Relaxed structures from a DFT study of these cases:
- the reaction Al* + F* + H2O(g) → Al(OH)* + HF(g) at a top Al atom (originally bonded to 6 F) on α-AlF3(01-12) at its sixfold site
- the reaction Al(OH)* + 2 F* → Al vacancy + AlF2(OH)(g) at a top Al atom (originally bonded to 6 F) on α-AlF3(01-12) at its sixfold site
- the reaction Al* + 3 F* → Al vacancy + AlF3(g) at a top Al atom (originally bonded to 6 F) on α-AlF3(01-12) at its sixfold site
- the reaction Al* + 3 F* + H2O(g) → Al vacancy + AlF2(OH)(g) + HF(g) at a top Al atom (originally bonded to 6 F) on α-AlF3(01-12) at its sixfold site
- the vacancy left by removing a top Al atom (originally bonded to 6 F) and 3 F on α-AlF3(01-12) at its sixfold site
- the etch reaction AlF3(s) + H2O(g) → AlF2(OH)(g) + HF(g) of bulk AlF3 (R-3c)
- a top Al atom (originally bonded to 6 F) carrying 1 OH (the surface has 1 F fewer) on α-AlF3(01-12) at its sixfold site

They can include metastable forms and reference structures, such as a clean host or a free molecule. Learned potentials proposed many of the starting structures, and made any amorphous part.

A slab (Al48F143HO), relaxed in r2SCAN+rVV10 with the first 56 atoms held:
193
Lattice="13.872 0 0 0.5614 13.8607 0 0 0 30" pbc="T T F"
F 6.68 0.451 6
F 13.616 0.451 6.001
F 3.353 3.916 6
F 10.285 3.914 6.001
F 6.958 7.379 6.001
F 13.898 7.383 6
F 3.633 10.847 6
F 10.57 10.849 6
F 1.965 0.369 7.363
F 8.901 0.369 7.363
F 3.991 1.794 7.396
F 10.927 1.794 7.397
F 5.574 3.834 7.363
F 12.509 3.834 7.362
F 0.663 5.26 7.395
F 7.6 5.259 7.396
F 2.246 7.3 7.363
F 9.181 7.299 7.362
F 4.272 8.725 7.396
F 11.207 8.725 7.395
F 5.854 10.765 7.363
F 12.791 10.765 7.363
F 0.944 12.19 7.396
F 7.88 12.19 7.396
Al 0.153 0.141 7.579
Al 7.089 0.141 7.579
Al 3.762 3.606 7.579
Al 10.697 3.606 7.58
Al 0.434 7.072 7.579
Al 7.37 7.071 7.579
Al 4.042 10.536 7.579
Al 10.978 10.537 7.579
Al 3.605 0.18 7.966
Al 10.541 0.18 7.967
Al 0.277 3.646 7.966
Al 7.214 3.645 7.967
Al 3.886 7.111 7.966
Al 10.822 7.111 7.965
Al 0.559 10.576 7.966
Al 7.494 10.576 7.966
F 6.93 1.913 8.076
F 13.866 1.913 8.076
F 2.002 3.298 8.083
F 8.938 3.297 8.086
F 3.603 5.378 8.076
F 10.539 5.378 8.075
F 5.611 6.763 8.085
F 12.546 6.763 8.082
F 7.211 8.843 8.075
F 14.147 8.843 8.077
F 2.283 10.227 8.084
F 9.219 10.228 8.083
F 3.883 12.308 8.076
F 10.819 12.308 8.077
F 5.891 13.693 8.084
F 12.827 13.693 8.084
F 4.143 3.341 9.423
F 11.075 3.34 9.426
F 0.81 6.803 9.422
F 7.747 6.804 9.424
F 4.421 10.272 9.424
F 11.357 10.267 9.419
F 1.094 13.737 9.426
F 8.028 13.735 9.427
F 3.299 0.6 9.619
F 10.237 0.595 9.622
F 6.906 4.067 9.617
F 13.837 4.072 9.613
F 3.574 7.534 9.616
F 10.511 7.527 9.617
F 7.176 10.998 9.614
F 14.11 11.007 9.608
F 5.46 0.595 10.895
F 12.397 0.595 10.879
F 0.672 2.018 10.884
F 7.608 2.013 10.885
F 2.135 4.07 10.868
F 9.069 4.058 10.887
F 4.278 5.485 10.889
F 11.211 5.476 10.894
F 5.736 7.528 10.884
F 12.671 7.527 10.884
F 0.944 8.945 10.858
F 7.88 8.943 10.881
F 2.41 10.995 10.867
F 9.342 10.986 10.863
F 4.555 12.413 10.894
F 11.499 12.407 10.89
Al 0.273 0.278 11.148
Al 7.217 0.274 11.147
Al 3.884 3.744 11.141
Al 10.822 3.734 11.146
Al 0.552 7.209 11.139
Al 7.488 7.204 11.142
Al 4.159 10.674 11.142
Al 11.094 10.669 11.133
Al 0.422 3.75 11.345
Al 0.694 10.673 11.33
Al 7.63 10.673 11.348
Al 3.744 0.282 11.361
Al 10.691 0.273 11.372
Al 7.355 3.741 11.354
Al 4.023 7.213 11.354
Al 10.959 7.205 11.356
F 3.494 2.046 11.615
F 10.437 2.036 11.623
F 5.6 3.42 11.611
F 12.541 3.419 11.609
F 7.103 5.506 11.614
F 14.037 5.515 11.61
F 2.269 6.892 11.614
F 9.206 6.885 11.613
F 3.771 8.976 11.614
F 10.71 8.969 11.614
F 12.813 10.345 11.601
F 5.875 10.352 11.612
F 7.388 12.435 11.615
F 14.32 12.432 11.608
F 2.551 13.821 11.619
F 9.497 13.809 11.618
F 6.923 0.736 12.883
F 13.829 0.745 12.881
F 3.582 4.206 12.88
F 10.515 4.179 12.888
F 7.185 7.666 12.88
F 14.121 7.689 12.879
F 3.844 11.132 12.885
F 10.764 11.133 12.861
F 1.107 10.356 13.035
F 4.118 0.012 13.085
F 11.104 0.014 13.094
F 0.834 3.502 13.054
F 7.739 3.47 13.074
F 11.347 6.93 13.077
F 4.405 6.952 13.077
F 8.017 10.394 13.064
F 12.935 11.011 14.312
F 1.28 12.519 14.256
F 9.09 0.611 14.413
F 4.256 2.143 14.422
F 5.728 4.086 14.438
F 12.671 4.123 14.368
F 0.942 5.634 14.415
F 7.868 5.601 14.414
F 9.334 7.548 14.433
F 2.395 7.591 14.435
F 4.529 9.082 14.436
F 11.482 9.059 14.407
F 6.004 11.023 14.414
F 8.168 12.525 14.407
Al 0.37 0.404 14.532
Al 7.348 0.406 14.53
F 2.12 0.625 14.496
F 11.25 2.131 14.51
Al 3.984 3.881 14.532
Al 10.939 3.869 14.538
Al 7.589 7.338 14.53
Al 0.655 7.372 14.532
Al 4.258 10.819 14.536
Al 11.188 10.789 14.498
Al 0.834 10.825 14.823
Al 3.9 0.399 14.936
Al 0.554 3.876 14.892
Al 7.5 3.852 14.919
Al 4.16 7.331 14.924
Al 11.099 7.317 14.922
Al 7.769 10.786 14.908
Al 10.87 0.371 14.977
F 5.707 0.09 15.084
F 0.242 2.092 15.06
F 7.213 2.052 15.135
F 2.355 3.574 15.104
F 9.303 3.553 15.092
F 3.858 5.533 15.126
F 10.809 5.517 15.146
F 5.959 7.023 15.099
F 12.907 7.044 15.107
F 0.527 9.035 15.142
F 7.46 8.985 15.128
F 2.617 10.513 15.119
F 9.565 10.458 15.078
F 11.079 12.406 15.154
F 4.153 12.456 15.153
O 13.242 13.845 15.298
H 13.326 13.094 15.914
F 14.3 11.425 16.348
F 10.426 0.739 16.541
F 3.657 0.812 16.526
F 0.233 4.287 16.471
F 7.219 4.276 16.5
F 3.869 7.739 16.508
F 10.816 7.75 16.5
F 7.484 11.205 16.489

A slab (Al48F143HO), relaxed in r2SCAN+rVV10 with the first 56 atoms held:
193
Lattice="13.872 0 0 0.5614 13.8607 0 0 0 30" pbc="T T F"
F 6.68 0.451 6
F 13.616 0.451 6.001
F 3.353 3.916 6
F 10.285 3.914 6.001
F 6.958 7.379 6.001
F 13.898 7.383 6
F 3.633 10.847 6
F 10.57 10.849 6
F 1.965 0.369 7.363
F 8.901 0.369 7.363
F 3.991 1.794 7.396
F 10.927 1.794 7.397
F 5.574 3.834 7.363
F 12.509 3.834 7.362
F 0.663 5.26 7.395
F 7.6 5.259 7.396
F 2.246 7.3 7.363
F 9.181 7.299 7.362
F 4.272 8.725 7.396
F 11.207 8.725 7.395
F 5.854 10.765 7.363
F 12.791 10.765 7.363
F 0.944 12.19 7.396
F 7.88 12.19 7.396
Al 0.153 0.141 7.579
Al 7.089 0.141 7.579
Al 3.762 3.606 7.579
Al 10.697 3.606 7.58
Al 0.434 7.072 7.579
Al 7.37 7.071 7.579
Al 4.042 10.536 7.579
Al 10.978 10.537 7.579
Al 3.605 0.18 7.966
Al 10.541 0.18 7.967
Al 0.277 3.646 7.966
Al 7.214 3.645 7.967
Al 3.886 7.111 7.966
Al 10.822 7.111 7.965
Al 0.559 10.576 7.966
Al 7.494 10.576 7.966
F 6.93 1.913 8.076
F 13.866 1.913 8.076
F 2.002 3.298 8.083
F 8.938 3.297 8.086
F 3.603 5.378 8.076
F 10.539 5.378 8.075
F 5.611 6.763 8.085
F 12.546 6.763 8.082
F 7.211 8.843 8.075
F 14.147 8.843 8.077
F 2.283 10.227 8.084
F 9.219 10.228 8.083
F 3.883 12.308 8.076
F 10.819 12.308 8.077
F 5.891 13.693 8.084
F 12.827 13.693 8.084
F 4.141 3.34 9.424
F 11.075 3.338 9.427
F 0.812 6.802 9.422
F 7.748 6.805 9.424
F 4.422 10.27 9.422
F 11.353 10.27 9.426
F 1.091 13.735 9.425
F 8.031 13.734 9.422
F 3.292 0.604 9.615
F 10.235 0.598 9.621
F 6.903 4.069 9.616
F 13.838 4.068 9.615
F 3.575 7.534 9.616
F 10.513 7.53 9.617
F 7.182 11.001 9.614
F 14.119 11.002 9.614
F 5.458 0.599 10.871
F 12.393 0.59 10.892
F 0.669 2.014 10.88
F 7.606 2.015 10.88
F 2.132 4.062 10.878
F 9.069 4.057 10.882
F 4.278 5.482 10.884
F 11.212 5.477 10.892
F 5.739 7.528 10.884
F 12.674 7.525 10.881
F 0.951 8.943 10.874
F 7.883 8.945 10.878
F 2.414 10.996 10.869
F 9.346 10.99 10.886
F 4.559 12.412 10.881
F 11.494 12.407 10.885
Al 0.276 0.274 11.143
Al 7.21 0.276 11.137
Al 3.883 3.742 11.142
Al 10.82 3.735 11.146
Al 0.555 7.205 11.139
Al 7.491 7.206 11.142
Al 4.162 10.673 11.139
Al 11.1 10.67 11.148
Al 0.701 10.673 11.345
Al 7.63 10.675 11.347
Al 3.747 0.281 11.35
Al 10.681 0.27 11.365
Al 0.419 3.743 11.351
Al 7.354 3.744 11.352
Al 4.025 7.211 11.353
Al 10.962 7.208 11.356
F 3.496 2.044 11.615
F 10.437 2.033 11.626
F 5.601 3.42 11.611
F 12.538 3.417 11.611
F 7.106 5.507 11.615
F 14.04 5.506 11.613
F 2.271 6.885 11.611
F 9.208 6.886 11.613
F 3.773 8.974 11.613
F 10.713 8.972 11.621
F 12.82 10.345 11.604
F 5.877 10.35 11.606
F 7.381 12.439 11.61
F 14.325 12.436 11.616
F 2.555 13.816 11.613
F 9.487 13.814 11.615
F 6.897 0.745 12.87
F 13.843 0.745 12.878
F 3.576 4.207 12.878
F 10.512 4.192 12.883
F 7.19 7.67 12.88
F 14.123 7.669 12.875
F 3.865 11.14 12.879
F 10.794 11.143 12.883
F 4.143 0.011 13.068
F 0.812 3.472 13.067
F 7.745 3.473 13.07
F 4.408 6.937 13.073
F 11.351 6.942 13.077
F 1.124 10.394 13.052
F 7.992 10.394 13.065
F 11.626 13.833 13.092
F 12.964 11.029 14.308
F 2.129 0.636 14.409
F 9.051 0.634 14.424
F 4.271 2.147 14.416
F 11.194 2.125 14.436
F 5.729 4.103 14.411
F 12.664 4.079 14.413
F 0.937 5.605 14.402
F 7.879 5.607 14.416
F 2.399 7.556 14.441
F 9.339 7.564 14.432
F 4.535 9.075 14.399
F 11.516 9.067 14.444
F 1.227 12.544 14.399
F 8.15 12.533 14.384
Al 0.388 0.421 14.525
Al 7.312 0.412 14.515
Al 3.988 3.885 14.529
Al 10.921 3.864 14.533
Al 0.655 7.343 14.526
Al 7.596 7.344 14.531
Al 4.256 10.811 14.533
Al 11.216 10.809 14.534
F 6.004 11.02 14.477
Al 3.888 0.4 14.912
Al 10.826 0.362 14.934
Al 0.558 3.864 14.911
Al 7.491 3.86 14.913
Al 4.168 7.33 14.918
Al 11.106 7.322 14.924
Al 0.822 10.797 14.881
Al 7.784 10.782 14.905
F 9.56 10.409 15.038
F 5.688 0.088 15.098
F 12.642 0.12 15.116
F 0.273 2.067 15.131
F 7.179 2.06 15.122
F 2.36 3.564 15.099
F 9.289 3.555 15.104
F 3.863 5.53 15.14
F 10.802 5.517 15.127
F 5.965 7.015 15.09
F 12.907 7.01 15.106
F 0.525 8.995 15.112
F 7.449 8.986 15.143
F 2.626 10.496 15.105
F 4.134 12.462 15.127
O 11.086 12.411 15.326
H 10.726 12.433 16.223
F 3.591 0.818 16.492
F 10.497 0.809 16.516
F 0.257 4.285 16.489
F 7.189 4.277 16.493
F 10.813 7.723 16.51
F 3.901 7.77 16.498
F 0.484 11.215 16.454
F 7.59 11.243 16.493

A slab (Al48F143HO), relaxed in r2SCAN+rVV10 with the first 56 atoms held:
193
Lattice="13.872 0 0 0.5614 13.8607 0 0 0 30" pbc="T T F"
F 6.68 0.451 6
F 13.616 0.451 6.001
F 3.353 3.916 6
F 10.285 3.914 6.001
F 6.958 7.379 6.001
F 13.898 7.383 6
F 3.633 10.847 6
F 10.57 10.849 6
F 1.965 0.369 7.363
F 8.901 0.369 7.363
F 3.991 1.794 7.396
F 10.927 1.794 7.397
F 5.574 3.834 7.363
F 12.509 3.834 7.362
F 0.663 5.26 7.395
F 7.6 5.259 7.396
F 2.246 7.3 7.363
F 9.181 7.299 7.362
F 4.272 8.725 7.396
F 11.207 8.725 7.395
F 5.854 10.765 7.363
F 12.791 10.765 7.363
F 0.944 12.19 7.396
F 7.88 12.19 7.396
Al 0.153 0.141 7.579
Al 7.089 0.141 7.579
Al 3.762 3.606 7.579
Al 10.697 3.606 7.58
Al 0.434 7.072 7.579
Al 7.37 7.071 7.579
Al 4.042 10.536 7.579
Al 10.978 10.537 7.579
Al 3.605 0.18 7.966
Al 10.541 0.18 7.967
Al 0.277 3.646 7.966
Al 7.214 3.645 7.967
Al 3.886 7.111 7.966
Al 10.822 7.111 7.965
Al 0.559 10.576 7.966
Al 7.494 10.576 7.966
F 6.93 1.913 8.076
F 13.866 1.913 8.076
F 2.002 3.298 8.083
F 8.938 3.297 8.086
F 3.603 5.378 8.076
F 10.539 5.378 8.075
F 5.611 6.763 8.085
F 12.546 6.763 8.082
F 7.211 8.843 8.075
F 14.147 8.843 8.077
F 2.283 10.227 8.084
F 9.219 10.228 8.083
F 3.883 12.308 8.076
F 10.819 12.308 8.077
F 5.891 13.693 8.084
F 12.827 13.693 8.084
F 4.138 3.338 9.423
F 11.075 3.338 9.424
F 0.811 6.801 9.423
F 7.749 6.804 9.422
F 4.424 10.27 9.421
F 11.357 10.274 9.428
F 1.084 13.733 9.427
F 8.024 13.739 9.425
F 3.305 0.602 9.618
F 10.248 0.592 9.625
F 6.895 4.073 9.612
F 13.833 4.068 9.614
F 3.574 7.533 9.616
F 10.514 7.531 9.617
F 7.184 11.003 9.612
F 14.12 10.999 9.615
F 5.465 0.608 10.903
F 12.389 0.585 10.935
F 0.664 2.01 10.872
F 7.604 2.019 10.878
F 2.125 4.057 10.871
F 9.065 4.065 10.871
F 4.274 5.479 10.882
F 11.21 5.477 10.892
F 5.737 7.529 10.879
F 12.674 7.522 10.882
F 0.952 8.939 10.875
F 7.887 8.945 10.864
F 2.417 10.991 10.867
F 9.354 10.995 10.884
F 4.567 12.412 10.886
F 11.504 12.41 10.912
Al 0.28 0.27 11.145
Al 7.213 0.277 11.147
Al 3.877 3.741 11.14
Al 10.814 3.737 11.142
Al 0.555 7.201 11.141
Al 7.49 7.211 11.138
Al 4.167 10.671 11.139
Al 11.105 10.669 11.15
Al 0.413 3.739 11.348
Al 7.349 3.75 11.342
Al 0.707 10.667 11.347
Al 7.636 10.674 11.341
Al 3.752 0.279 11.358
Al 10.672 0.274 11.382
Al 4.025 7.209 11.353
Al 10.961 7.207 11.356
F 3.492 2.042 11.617
F 10.422 2.039 11.619
F 5.596 3.423 11.609
F 12.531 3.414 11.609
F 7.1 5.514 11.607
F 14.039 5.502 11.614
F 2.271 6.882 11.612
F 9.207 6.888 11.613
F 3.775 8.972 11.614
F 10.715 8.971 11.621
F 5.882 10.346 11.604
F 12.825 10.342 11.61
F 7.377 12.436 11.607
F 14.332 12.43 11.62
F 2.562 13.81 11.609
F 9.484 13.803 11.599
F 13.874 0.742 12.874
F 6.979 0.75 12.893
F 3.555 4.203 12.874
F 10.504 4.187 12.883
F 7.187 7.681 12.876
F 14.119 7.664 12.878
F 3.857 11.137 12.873
F 10.809 11.13 12.892
F 8.029 10.366 13.047
F 4.154 0.017 13.078
F 10.936 0.012 13.14
F 0.802 3.462 13.065
F 7.748 3.498 13.055
F 4.416 6.93 13.07
F 11.35 6.933 13.077
F 1.121 10.38 13.057
F 8.165 12.529 14.262
F 2.151 0.643 14.423
F 4.287 2.155 14.44
F 12.656 4.078 14.409
F 5.707 4.165 14.362
F 0.933 5.596 14.41
F 7.877 5.626 14.411
F 2.4 7.551 14.416
F 9.342 7.57 14.423
F 4.552 9.069 14.393
F 11.503 9.057 14.442
F 6.016 11.022 14.401
F 12.978 11.005 14.362
F 1.284 12.521 14.383
Al 0.417 0.396 14.517
F 11.191 2.124 14.461
Al 3.976 3.889 14.523
Al 10.912 3.857 14.532
Al 0.657 7.334 14.528
Al 7.596 7.367 14.528
Al 4.275 10.806 14.52
Al 11.235 10.792 14.537
Al 7.316 0.401 14.563
Al 3.906 0.394 14.926
Al 0.547 3.846 14.909
Al 7.451 3.885 14.878
Al 4.166 7.329 14.912
Al 11.102 7.309 14.924
Al 0.858 10.783 14.892
Al 7.795 10.818 14.866
F 12.666 0.024 15.027
Al 10.869 0.347 15.025
O 9.015 0.642 15.041
F 5.695 0.051 15.117
F 0.254 2.039 15.126
F 7.049 2.114 15.057
F 9.265 3.543 15.099
F 2.35 3.551 15.091
F 3.844 5.531 15.144
F 10.788 5.506 15.13
F 5.969 7.035 15.098
F 12.903 7.008 15.105
F 0.54 8.982 15.128
F 7.478 9.014 15.136
F 2.653 10.47 15.101
F 9.587 10.492 15.069
F 4.146 12.45 15.127
F 11.163 12.4 15.23
H 9.041 1.239 15.807
F 7.528 11.315 16.43
F 3.615 0.799 16.51
F 0.251 4.266 16.488
F 7.174 4.279 16.47
F 10.803 7.716 16.506
F 3.88 7.767 16.488
F 0.538 11.225 16.461
F 10.897 0.843 16.632
